DFT results

HfWO5 (space group Pmc21, orthorhombic), neutral point defect W(Hf), 28-site supercell by DFT (r2SCAN) (remark: doubtful: the moment doesn't fit the electron count, so bands are partly filled on this k-mesh) -> total magnetic moment per cell 1.333 μB, largest atomic spin magnetic moment 0.766 μB
GeSi5N8 (space group Pm, monoclinic), neutral point defect Vac(N) (site 2 of 8), 28-site supercell by DFT (PBEsol) -> total magnetic moment per cell 0.949 μB, largest atomic spin magnetic moment 0.198 μB
delafossite copper indium oxide, neutral point defect Cu(In), 28-site supercell by DFT (PBEsol) -> total magnetic moment per cell 2 μB, largest atomic spin magnetic moment 0.705 μB
wurtzite magnesium telluride, point defect Br(Te), doped at 1 in 18, biaxially strained by -0.5% in the (0001) plane by DFT (PBE) (remark: doubtful) -> total magnetic moment per cell 0.451 μB, largest atomic spin magnetic moment 0.010 μB
Ba2ZrSnO6 (space group P4/mmm, tetragonal), neutral point defect Vac(O) (next to 2 Zr), 30-site supercell by DFT (PBE) (remark: doubtful: the moment doesn't fit the electron count, so bands are partly filled on this k-mesh) -> total magnetic moment per cell 0.556 μB, largest atomic spin magnetic moment 0.236 μB
Ga2AlN3 (space group Cm, monoclinic), neutral point defect Vac(N) (site 3 of 6), 36-site supercell by r²SCAN+D4 -> total magnetic moment per cell 1 μB, largest atomic spin magnetic moment 0.069 μB
TaNbO5 (space group Pmn21, orthorhombic), point defect N(O) (next to 2 Ta), 10% N doping by RPBE -> total magnetic moment per cell 1 μB, largest atomic spin magnetic moment 0.899 μB
delafossite PtCoO2, neutral point defect Vac(Pt), 28-site supercell by DFT (PBE) (remark: doubtful) -> total magnetic moment per cell 0.617 μB
Sc3AlN4 (space group R-3m), Hg substituting for Al, 1 in 4 by AM05 (remark: doubtful: a missing or small moment may come from starting with too little spin, or none) -> total magnetic moment per cell 0.000 μB, largest atomic spin magnetic moment 0.000 μB
Sc4In2AlN7 (space group R3m, rhombohedral), neutral point defect Vac(In) (site 2 of 2), 42-site supercell by DFT (PBEsol) (remark: doubtful: the moment doesn't fit the electron count, so bands are partly filled on this k-mesh) -> total magnetic moment per cell 1.39 μB, largest atomic spin magnetic moment 0.286 μB
Zn6SeTe5 (space group P3m1), Sb substituting for Te (site 4 of 5), 6.67% Sb by DFT (PBE) (remark: doubtful) -> total magnetic moment per cell 0.415 μB, largest atomic spin magnetic moment 0.059 μB
calcite-type aluminium orthoborate, point defect Sn(Al), sublattice concentration 1/8 by DFT (PBE) -> total magnetic moment per cell 0.997 μB
w-boron nitride (space group P63mc, hexagonal), neutral point defect H(i), 36-site supercell by WC -> total magnetic moment per cell 1 μB, largest atomic spin magnetic moment 0.151 μB
CdHgSe2 (space group P3m1, trigonal), neutral point defect Vac(Hg), 36-site supercell by DFT (PBE) (remark: doubtful) -> total magnetic moment per cell 0.128 μB, largest atomic spin magnetic moment 0.009 μB
willemite-II trisilicon tetranitride (space group I-43d, cubic), neutral point defect Vac(N), 28-site supercell by r²SCAN+D3(BJ) -> total magnetic moment per cell 1 μB, largest atomic spin magnetic moment 0.103 μB
In2Ga2SSe3 (space group P3m1, trigonal), point defect Pb(Ga) (next to 1 In and 3 Se), 1 in every 8, with +1% equibiaxial strain parallel to (0001) in the ordered crystal's frame by DFT (LDA) (remark: doubtful: the moment doesn't fit the electron count, so bands are partly filled on this k-mesh) -> total magnetic moment per cell 0.555 μB, largest atomic spin magnetic moment 0.123 μB
In5PAs4 (space group Cm), neutral As vacancy (site 1 of 4), 30-atom cell by DFT (r2SCAN) (remark: doubtful: the moment doesn't fit the electron count, so bands are partly filled on this k-mesh) -> total magnetic moment per cell 0.875 μB, largest atomic spin magnetic moment 0.096 μB
GaAl3Sb4 (space group R3m), Hg substituting for Ga, 1 in 4 by DFT (PBE) (remark: doubtful) -> total magnetic moment per cell 0.469 μB, largest atomic spin magnetic moment 0.045 μB
O3-potassium chromium disulfide, point defect Sr(K), sublattice concentration 1/7 by DFT (r2SCAN) -> total magnetic moment per cell 22 μB, largest atomic spin magnetic moment 3.223 μB
InAlP2 (space group I-4m2, tetragonal), point defect Fe(Al), sublattice concentration 1/8 by DFT (LDA) (remark: doubtful: the moment doesn't fit the electron count, so bands are partly filled on this k-mesh) -> total magnetic moment per cell 4.134 μB, largest atomic spin magnetic moment 3.133 μB
TiP2S6 (space group Fdd2), neutral Ti interstitial, 36-atom cell by rSCAN (remark: doubtful: the moment doesn't fit the electron count, so bands are partly filled on this k-mesh) -> total magnetic moment per cell 2.676 μB, largest atomic spin magnetic moment 1.199 μB
barium hypomanganate (Ba3Mn2O8) (space group R-3m, rhombohedral), neutral point defect Vac(Ba) (6-fold site), 26-site supercell by DFT (r2SCAN) -> total magnetic moment per cell 6 μB, largest atomic spin magnetic moment 1.635 μB
MgO2 (space group R-3m), Sc substituting for Mg, 1 in 8 by DFT (PBEsol) (remark: doubtful) -> total magnetic moment per cell 0.250 μB, largest atomic spin magnetic moment 0.029 μB
Ba2OTe (space group C2/m, monoclinic), neutral point defect Vac(Te), biaxial ε_∥ = +0.75%, (11-20) plane in the ordered lattice's basis, cell size 36 atoms by PBE+D3(BJ) -> total magnetic moment per cell 0.008 μB, largest atomic spin magnetic moment 0.001 μB